## As1 B3 P1 Sb1 [P3m1]
DFT (PBEsol) results
C13: 42.95 GPa
C33: 327.4 GPa
C44: 103.0 GPa
Poisson's ratio (Voigt–Reuss–Hill average): 0.165
theoretical Vickers hardness (H_v, empirical model): 17.26 GPa
polycrystalline P-wave velocity: 7.535 km/s

## Eu1 In2 Mg6 [P4/mmm]
DFT (PBEsol) results
density: 3.944 g/cm3
mean nearest-neighbor separation: 2.986 angstrom
lattice parameter along the a axis: 4.562 angstrom
c-axis lattice parameter: 10.67 angstrom
mean distance between the europium site and the 16 closest atoms: 3.693 angstrom

## MnAuNi [I4mm]
HSE06 hybrid DFT results
remark: not the ground state
net magnetic moment μ: 1.62 μB/atom

## La3 O1 Y1 [Pm3̄m], at 1.5 GPa
HSE06 hybrid DFT results
min. optical phonon freq. at Γ (imag. as negative): 94.32 cm^-1

## Cr1 Mn1 Nb2 [Fm3̄m], +1% [001] uniaxial strain
PET-OMat-S (machine-learned potential) results
min. optical phonon freq. at Γ (imag. as negative): 219.7 cm^-1

## Ga1 Na1 P2 S3 Se3 [P1]
HSE06+D3 results
computed bandgap energy: 2.40 eV

## Al2 In1 N4 Sc1 [P4̄m2], biaxially strained by +2.4% in the (100) plane, cell otherwise fixed
rSCAN results
computed minimum direct band gap: 2.148 eV

## CsK3S2 [P-4m2]
MACE-MPA-0 (machine-learned potential) results
G_H: 7.44 GPa
modulus of elasticity (Hill average): 19.45 GPa
C11: 26.60 GPa
C12: 14.53 GPa
C13: 8.79 GPa
C33: 33.20 GPa

## Au5 Pt1 [C2/m], at 8 GPa
PET-MAD-S 1.6 (machine-learned potential) results
remark: without LO-TO splitting
top zone-centre optical mode: 169 cm^-1

## Al5 Cu1 Mo2 [P4/mmm]
rSCAN results
average DOS within approximately ±0.2 eV of the Fermi level: 0.103 states/eV per atom

## Mn4 Sc1 Ti1 [F4̄3m], under biaxial strain of -3% in the (111) plane
DFT (PBEsol) results
computed bandgap energy: 0.00 eV

## In1 Pt1 V6 [Pm3̄]
MACE-MPA-0 (machine-learned potential) results
heat of formation: -0.13 eV atom⁻¹

## Al1 Ga1 In2 O6 [P6̄m2]
r2SCAN+rVV10 results
remark: doubtful: it includes the strain energy of another functional's geometry
heat of formation: -2.35 eV atom⁻¹

## AgSbF₆ (silver hexafluoroantimonate(V)) [R3̄], at 12 GPa
r2SCAN meta-GGA results
min. optical phonon freq. at Γ (imag. as negative): 66.69 cm^-1
⟨ε_∞⟩: 2.581
polarization-averaged long-wavelength refractive index: 1.607

## Cs1 I6 In2 La1 [R3], under biaxial strain of +0.8% in the (0001) plane
DFT-LDA results
energy relative to the unstrained structure: 0.256 meV atom⁻¹
mean in-plane normal stress in the tension-positive convention: 0.113 GPa

## CsKAuSb [Ama2]
DFT (PBEsol) results
G_H: 5.69 GPa
modulus of elasticity (Hill average): 15.27 GPa
frequency of the highest optical mode at Γ in the computed cell: 178.7 cm^-1
Poisson's ratio (Voigt–Reuss–Hill average): 0.342
polycrystalline P-wave velocity: 2.074 km/s
transverse wave speed c_T in a polycrystalline solid: 1.016 km/s

## SrCaNBr [R-3m]
WC results
remark: doubtful
conduction-band effective mass: 0.58 m_e

## Cu2 Ga3 La1 [P6/mmm]
r2SCAN meta-GGA results
average DOS within approximately ±0.2 eV of the Fermi level: 0.282 states/eV per atom

## Cu1 Ga2 Ir2 Ti2 V1 [P4̄m2]
MACE-MPA-0 (machine-learned potential) results
remark: without LO-TO splitting
top zone-centre optical mode: 261 cm^-1

## CdI2-type silicon(IV) sulfide [P3̄m1], +1% [112̄0] uniaxial strain
BEEF-vdW results
energy relative to the unstrained structure: 0.978 meV atom⁻¹
tension-positive uniaxial stress: 1.671 GPa

## Br1 Cl1 Fr1 [C2/m], at 1 GPa
DD-r2SCANH results
computed bandgap energy: 4.37 eV

## Mg2VI6 [P-31m]
r2SCAN+D3(BJ)-ATM results
mean atomic volume: 33.9 Å³/atom

## Ir2 Ni1 [P3̄m1], +2% [112̄0] uniaxial strain
r2SCAN+SOC results
computed bandgap energy: 0.00 eV

## Cd1 O4 Rb2 Zn2 [C2/m]
DFT (PBEsol) results
heat of formation: -1.30 eV atom⁻¹

## Pb4Zr3O10 [I4/mmm]
r2SCAN meta-GGA results
hole conductivity effective mass (directional harmonic mean): 0.632 m_e

## Al1 As1 La1 P1 [P4̄m2]
DFT (PBEsol) results
average DOS within approximately ±0.2 eV of the Fermi level: 0.093 states/eV per atom

## KHI2 [I4/mcm]
r2SCAN+D4 results
static dielectric constant κ: 9.4

## Ga1 In2 Zr1 [I4/mmm]
r2SCAN meta-GGA results
density: 7.862 g/cm3
mean nearest-neighbor separation: 2.904 angstrom
lattice parameter along the a axis: 4.107 angstrom
c-axis lattice parameter: 9.782 angstrom
mean distance between the indium site and the 12 closest atoms: 3.097 angstrom

## Cd1 O6 Se1 Sn1 [P312]
r2SCAN meta-GGA results
remark: without LO-TO splitting
top zone-centre optical mode: 676 cm^-1

## orthorhombic perovskite MgTiO3 [Pnma]
DFT-LDA results
computed minimum direct band gap: 2.418 eV
measured: MgTiO3 (R-3): band gap 3.7 eV (298 K)

## Cl4 Ga1 Mo1 O1 [C2]
LC-ωPBE results
maximum spin magnetic moment on a single atom: 0.541 μB

## Sc5C3N [P63mc], +1.5% shear strain between [0001] and [1-100]
HSEsol results
computed minimum direct band gap: 0.575 eV